Computed values

Task: estimate the revPBE result for the B2 LiPd(1 1 0) surface (6.2 Å thick).
Answer: surface energy σ 0.9 J/m²